Calculated properties

* NaAg3ZrSe4 (space group P-43m): MACE-MPA-0+D3(BJ) (machine-learned potential) lowest ω_opt(Γ) (< 0 if imaginary) 17.68 cm^-1